DFT results

With rev-vdW-DF2 with spin-orbit coupling, we obtain for a bilayer of GaSe-type GaInSe2 (Se-Ga-In-Se from the bottom) on ZrSe2 in AbC AbbA stacking (stacking written from the bottom layer up, anion sites capitalized, lattice mismatch fully accommodated by strain) (remark: not checked against measurements) a valence band maximum at the Γ point with respect to the top-surface vacuum level of -5.943 eV, a contribution of layer 1 from the bottom to the valence band maximum of 3 %, a contribution of layer 2 from the bottom to the valence band maximum of 97 %, a M-point conduction-band minimum (CBM) measured from the upper-surface vacuum level of -5.518 eV, a contribution of layer 1 from the bottom to the conduction band minimum of 98 % and a contribution of layer 2 from the bottom to the conduction band minimum of 2 %.

With HSE06 on r2SCAN+rVV10 geometries, we obtain for an α-In2Se3-type In2S3 bilayer with AcBbA BcCaB stacking and the fourfold-coordinated cations of both layers next to the interface (biaxial strain ε = -4%, site order: bottom to top, uppercase = anion) (remark: not checked against measurements; a layer's own planes slip at some shifts, so it may keep its form only by symmetry) a valence band maximum at the Γ point with respect to the top-surface vacuum level of -7.457 eV, a contribution of layer 1 from the bottom to the valence band maximum of 100 %, a contribution of layer 2 from the bottom to the valence band maximum of 0.00 %, a vacuum-aligned CBM at the Gamma point (top-side vacuum reference) of -5.620 eV, a contribution of layer 1 from the bottom to the conduction band minimum of 49 % and a contribution of layer 2 from the bottom to the conduction band minimum of 51 %.

With rev-vdW-DF2, we obtain for bilayer WSSe with the S–S interface (Se–W–S/S–W–Se) and AbA BcB stacking (biaxial strain ε = +2%, site order: bottom to top, uppercase = anion) (remark: not checked against measurements) a valence band edge referenced to the upper vacuum level of -4.695 eV and an E_CBM w.r.t. the vacuum above the top surface of -3.939 eV.

With optB86b-vdW, we obtain for an antiparallel bilayer of GaSe-type AlS on GaS in AbbA BaaB stacking (stacking written from the bottom layer up, anion sites capitalized, lattice mismatch fully accommodated by strain) (remark: not checked against measurements) a valence band edge referenced to the upper vacuum level of -6.156 eV and an E_CBM w.r.t. the vacuum above the top surface of -4.292 eV.

With HSE06 on r2SCAN+rVV10 geometries, we obtain for a bilayer of GaSe-type GaInS2 (S-Ga-In-S from the bottom) on ZrS2 in AbC AbbA stacking (stacking written from the bottom layer up, anion sites capitalized, lattice mismatch fully accommodated by strain) (remark: not checked against measurements) a highest valence-band energy minus the top-side vacuum energy, at 0.21 of the way from the Γ point to the K point of -7.072 eV, a contribution of layer 1 from the bottom to the valence band maximum of 12 %, a contribution of layer 2 from the bottom to the valence band maximum of 88 %, a M-point conduction-band minimum (CBM) measured from the upper-surface vacuum level of -5.531 eV, a contribution of layer 1 from the bottom to the conduction band minimum of 99 % and a contribution of layer 2 from the bottom to the conduction band minimum of 1 %.

With rev-vdW-DF2, we obtain for an anti-aligned CdCl2-on-SnSe2 bilayer in the AbC BaC registry (stacking written from the bottom layer up, anion sites capitalized, lattice mismatch fully accommodated by strain) (remark: not checked against measurements) a valence band edge referenced to the upper vacuum level of -6.090 eV and an E_CBM w.r.t. the vacuum above the top surface of -5.408 eV.

With HSE06 on r2SCAN+rVV10 geometries, we obtain for monolayer SnS2 on a polar monolayer of CuGaP2Se6 (√3×√3 on 1×1 cells, rotated by 30°, the polar layer strained to fit, the polar layer's dipole away from SnS2, which lies on its side without the Cu) (remark: not checked against measurements) a VBM w.r.t. upper vacuum, at Γ (folded supercell zone) of -6.441 eV, a contribution of layer 1 from the bottom to the valence band maximum of 100 %, a contribution of layer 2 from the bottom to the valence band maximum of 0.00 %, an EC − E_vac,top at M (supercell folded Brillouin zone) of -4.928 eV, a contribution of layer 1 from the bottom to the conduction band minimum of 3 % and a contribution of layer 2 from the bottom to the conduction band minimum of 97 %.

Calculations on an antiparallel bilayer of GaSe-type InS in AbbA CbbC stacking (sites lettered from the bottom, anions in capitals) with DFT-LDA (remark: not checked against measurements) yield a valence band edge referenced to the upper vacuum level of -6.207 eV and an E_CBM w.r.t. the vacuum above the top surface of -4.838 eV.